molybdenum phosphide (P-6m2, No. 187), tantalum interstitial migration | optB86b-vdW on r²SCAN geometries (remark: not checked against measurements) | barrier to migration parallel to the (001) plane: 1.32 eV | upper bound on the barrier to 3D long-range migration, E$_m$: 1.69 eV | solution energy at the highest saddle point, relative to bulk Ta: 8.14 eV | energy cost of the true interstitial over the most stable form, where it replaces a host atom on its site: 0.54 eV | migration barrier for purely interstitial diffusion, without occupying a host lattice site: 0.78 eV
molybdenum mononitride (Pnma, No. 62), yttrium diffusing by the vacancy mechanism, on Mo's site, paired with a vacancy of Mo, axes b < c < a | PBEsol on r²SCAN geometries (remark: not checked against measurements; the perfect host can distort, which makes this less sure; a structure wasn't relaxed in its final electronic state; activation energies built on it missed their lab check) | migration energy along [010]: 3.45 eV | upper-bound migration barrier for diffusion in the (100) plane: 3.75 eV | upper bound on the barrier to 3D long-range migration, E$_m$: 3.84 eV | maximum saddle-point energy of the dopant-moving jumps, with the lowest dopant–vacancy pair as zero: 1.02 eV
zirconium disilicide (Cmcm, No. 63), scandium diffusing by the vacancy mechanism, on Zr's site, paired with a vacancy of Zr, axes c < a < b | RPBE on r²SCAN geometries (remark: not checked against measurements; activation energies built on it missed their lab check) | migration energy along [100]: 4.81 eV | upper-bound migration barrier for diffusion in the (010) plane: 4.88 eV | upper bound on the barrier to 3D long-range migration, E$_m$: 5.14 eV | maximum saddle-point energy of the dopant-moving jumps, with the lowest dopant–vacancy pair as zero: 4.66 eV
RuTi (Pm-3m, No. 221), rhenium diffusing by the vacancy mechanism, on Ti's site, paired with a vacancy of Ti | DFT-r2SCAN (remark: not checked against measurements; activation energies built on it missed their lab check) | E$_m$ (3D): 3.77 eV | maximum saddle-point energy of the dopant-moving jumps, with the lowest dopant–vacancy pair as zero: 3.77 eV
diffusion of the O self-interstitial along the (120) twin boundary in monoclinic HfO2, charge -2 | DFT-HSE06 (remark: the same calculation in r2SCAN missed its lab check; no finite-size charge correction; may depend on the cell's width) | migration activation energy in-plane, at right angles to [001]: 1.41 eV | minimum migration barrier over directions, relative to the bulk value: 0.08 eV
diffusion of the pair of substitutional Mo and a vacancy on Al sites in bulk CsCl-type IrAl | DFT-PBEsol (remark: not checked against measurements; not relaxed in its magnetic state) | E$_m$: 3.75 eV
ruthenium aluminide (Pm-3m, No. 221), titanium diffusing by the vacancy mechanism, starting from Ti on Ru's site and a vacancy of Ru, whose lowest pair has Ti moved to Al's site | optB86b-vdW on r²SCAN geometries (remark: not checked against measurements; an upper bound; activation energies built on it missed their lab check) | E$_m$ (3D): 2.42 eV | maximum saddle-point energy of the dopant-moving jumps, with the lowest dopant–vacancy pair as zero: 1.75 eV
palladium silicide (P-62m, No. 189), tantalum diffusing by the vacancy mechanism, on Pd's site, paired with a vacancy of Pd | DFT-r2SCAN (remark: not checked against measurements; activation energies built on it missed their lab check) | migration energy along [001]: 1.65 eV | upper bound on the barrier to 3D long-range migration, E$_m$: 1.84 eV | maximum saddle-point energy of the dopant-moving jumps, with the lowest dopant–vacancy pair as zero: 1.55 eV
dititanium nitride (P4$_2$/mnm, No. 136), sodium diffusing by the vacancy mechanism, on Ti's site, paired with a vacancy of Ti | optB86b-vdW on r²SCAN geometries (remark: not checked against measurements; activation energies built on it missed their lab check) | migration energy along [001]: 2.24 eV | upper bound on the barrier to 3D long-range migration, E$_m$: 2.50 eV | maximum saddle-point energy of the dopant-moving jumps, with the lowest dopant–vacancy pair as zero: 0.81 eV
BN (F-43m), Sb migration by the interstitial mechanism, path: the lowest for long-range travel, charge -1 | DFT-r2SCAN (remark: not checked against measurements) | migration energy: 5.69 eV
TaN (P-6m2), Ir migration by the vacancy mechanism, on N's site, paired with a vacancy of N | optB86b-vdW on r²SCAN geometries (remark: not checked against measurements; activation energies built on it missed their lab check) | barrier to migration parallel to the (001) plane: 3.74 eV | upper bound on the barrier to 3D long-range migration, E$_m$: 4.28 eV | maximum saddle-point energy of the dopant-moving jumps, with the lowest dopant–vacancy pair as zero: 3.74 eV
tungsten mononitride (Pm-3m, No. 221), cadmium interstitial migration | RPBE on r²SCAN geometries (remark: not checked against measurements) | E$_m$ (3D): 4.56 eV | solution energy at the highest saddle point, relative to bulk Cd: 9.38 eV | energy cost of the true interstitial over the most stable form, where it replaces a host atom on its site: 0.40 eV | migration barrier for purely interstitial diffusion, without occupying a host lattice site: 4.16 eV
W (Im-3m), Zr migration by the vacancy mechanism, path: the lowest for long-range travel, on W's site, paired with a vacancy of W | DFT-r2SCAN | migration energy: 1.94 eV
nickel disilicide (Fm-3m, No. 225), palladium interstitial migration | optB86b-vdW on r²SCAN geometries (remark: not checked against measurements) | E$_m$ (3D): 1.44 eV | solution energy at the highest saddle point, relative to bulk Pd: 2.88 eV
TaB2 (P6/mmm), In migration by the interstitial mechanism | PBEsol on r²SCAN geometries (remark: not checked against measurements) | barrier to migration parallel to the (001) plane: 2.38 eV | upper bound on the barrier to 3D long-range migration, E$_m$: 4.97 eV | solution energy at the highest saddle point, relative to bulk In: 15.00 eV | energy cost of the true interstitial over the most stable form, where it replaces a host atom on its site: 0.70 eV | migration barrier for purely interstitial diffusion, without occupying a host lattice site: 4.29 eV
molybdenum disilicide (I4/mmm, No. 139), cobalt interstitial migration | DFT-r2SCAN (remark: not checked against measurements) | barrier to migration parallel to the (001) plane: 3.46 eV | upper bound on the barrier to 3D long-range migration, E$_m$: 3.72 eV